DFT results

formula & space group & method & volume [Å³/atom] \\
\hline
Ti4C3 & R-3m & PET-MAD-S 1.6 (machine-learned potential) & 12.7 \\